| crystal | system | theory | remark | result |
|---|---|---|---|---|
| one HCl molecule on free-standing graphene with a six-atom hole (one ring) whose 6 rim atoms are replaced by N | - | rev-vdW-DF2 on r2SCAN+rVV10 geometries | r2SCAN+rVV10 missed its lab check on the few such cases measured; partly strain, at r2SCAN+rVV10's lattice constant | energy at the translocation transition state relative to the isolated gas species and membrane 0.67 eV; energy difference between the permeation transition state and the physisorbed state 1.15 eV |
| one HCl molecule on free-standing monolayer h-BN with a ten-atom hole (two fused rings) whose 8 rim atoms each carry one H | the relaxed defect's two sides differ, and one is called the upper | r2SCAN+rVV10 | r2SCAN+rVV10 missed its lab check on the few such cases measured | energy at the translocation transition state relative to the isolated gas species and membrane 0.187 eV; adsorption energy (in its physisorption well on the upper side, negative if bound) -0.240 eV; adsorption energy (in its physisorption well on the way out below, negative if bound) -0.242 eV; barrier to pass through the sheet from its physisorption well on the upper side 0.43 eV |